HSE06 run on Cd3BeS2Te2 (P3m1), at 6 GPa finished: lowest optical phonon at the zone centre (negative if imaginary) = 11.38 cm⁻¹
PBEsol run on Pt5Au (P4/mmm), +2.4% (001) biaxial strain, out-of-plane dimension fixed finished: lowest optical phonon at the zone centre (negative if imaginary) = 41.65 cm⁻¹
r2SCAN run on ordered CaMgAu2Al0.5Ga0.5 (C222), -4.5% (010) biaxial strain, out-of-plane dimension fixed finished: lowest optical phonon at the zone centre (negative if imaginary) = 31.02 cm⁻¹
PET-MAD-S 1.6 (machine-learned potential) run on MgSn2ZnTe4 (C2/m) finished: lowest optical phonon at the zone centre (negative if imaginary) = -26.15 cm⁻¹
PBEsol run on Al3InAs4 (P-43m), at 3 GPa finished: lowest optical phonon at the zone centre (negative if imaginary) = 58.88 cm⁻¹, mean electronic relative permittivity = 10.24, long-wavelength refractive index (mean over directions) = 3.201, birefringence (extraordinary less ordinary index) = 0.000
r2SCAN run on MgBeGe2P4 (I-4), +2% (110) biaxial strain, out-of-plane dimension fixed finished: lowest optical phonon at the zone centre (negative if imaginary) = 128.7 cm⁻¹
PET-OMat-S (machine-learned potential) run on InAlNSb (P3m1) finished: lowest optical phonon at the zone centre (negative if imaginary) = 58.66 cm⁻¹
PBEsol run on ordered Mg0.5Hg0.5O (R-3m), -1% uniaxial strain parallel to [1-100] finished: lowest optical phonon at the zone centre (negative if imaginary) = 128.4 cm⁻¹